## Ba4SeS5 (Cm, no. 8)
PBEsol results
E_f: -1.66 eV atom⁻¹

## Li3Lu2ScSe6 (P-31m)
WC results
E_f: -1.64 eV atom⁻¹

## MgAu2Sn (P4/mmm)
PBEsol results
E_f: -0.33 eV atom⁻¹

## AgRu4Nb3 (I4/mmm, no. 139)
SevenNet-0 (machine-learned potential) results
E_f: -0.12 eV atom⁻¹

## Al2Ir2LaB (P4/mmm, no. 123)
HSE06 results
remark: doubtful: it includes the strain energy of another functional's geometry
E_f: -0.83 eV atom⁻¹

## MoSbAs (Cmc21, no. 36)
LDA results
E_f: -0.01 eV atom⁻¹

## Al3InSb4 (I-42m, no. 121)
HSE06 results
remark: doubtful: it includes the strain energy of another functional's geometry
E_f: -0.27 eV atom⁻¹

## CoFe3B2 (Fmm2, no. 42)
SevenNet-l3i5 (machine-learned potential) results
E_f: -0.35 eV atom⁻¹

## Ga4InSb5 (Imm2, no. 44)
optB88-vdW results
remark: doubtful: it includes the strain energy of another functional's geometry
E_f: -0.12 eV atom⁻¹

## TiAg2Rb2Se4 (C222, no. 21)
r²SCAN+D3(BJ) results
E_f: -1.07 eV atom⁻¹

## BaCoNiP2 (I-4m2)
LDA results
E_f: -0.92 eV atom⁻¹

## Pt5Ru (Cmmm, no. 65)
PBEsol results
E_f: 0.02 eV atom⁻¹